Formula & System & Method & Remark & E − E$_{polar}$ [meV per 4-atom cell] \\
\hline
monolayer SiGeSeTe adopting the SnS structure, with Si and Se located above Ge and Te & in a form with no polar shift, on its own relaxed lattice & r2SCAN & not checked against measurements; the gap closes away from the polar form, so it's sensitive to the k-mesh & 253.29 \\